{"compound": "Ga4B3N7", "space_group": "R3m", "method": "HSEsol", "remark": "doubtful", "electron effective mass m* [m_0]": 0.48}
{"compound": "HCl", "space_group": "Pnma", "system": "external pressure of 3 GPa", "method": "rev-vdW-DF2", "electron effective mass m* [m_0]": 0.66}
{"compound": "Cs₆TeSO₈F₂", "space_group": "F-43m", "method": "HSE06", "electron effective mass m* [m_0]": 0.75}
{"compound": "SeOI₂", "space_group": "P2₁/m", "system": "in the SOI₂ lattice", "method": "AK13", "electron effective mass m* [m_0]": 1.01}
{"compound": "Ag₂PtI₃Br", "space_group": "Amm2", "method": "SCAN", "electron effective mass m* [m_0]": 0.36}
{"compound": "C₁₈H₂₄N₂O₄", "space_group": "P-1", "system": "external pressure of 2 GPa", "method": "rVV10", "remark": "doubtful", "electron effective mass m* [m_0]": 0.98}
{"compound": "Sr₂CaNSb", "space_group": "Imma", "method": "BLYP+D3", "remark": "doubtful: the gap is so narrow that the bands may be inverted", "electron effective mass m* [m_0]": 0.13}
{"compound": "beta-O", "space_group": "R-3m", "method": "LDA", "electron effective mass m* [m_0]": 2.52}
{"compound": "Sn₄H₈N₂S₂", "space_group": "C2/c", "method": "rVV10", "electron effective mass m* [m_0]": 0.62}
{"compound": "sodium indium chloride (Na₃InCl₆)", "space_group": "R-3", "method": "TASK", "electron effective mass m* [m_0]": 1.55}
{"compound": "FePSe", "space_group": "P2₁/c", "system": "ε_[001] = +0.75%, uniaxial", "method": "GAM", "remark": "doubtful: the gap is so narrow that the bands may be inverted", "electron effective mass m* [m_0]": 2.21}
{"compound": "C10H10Br2N2", "space_group": "P-1", "method": "EV93", "electron effective mass m* [m_0]": 2.41}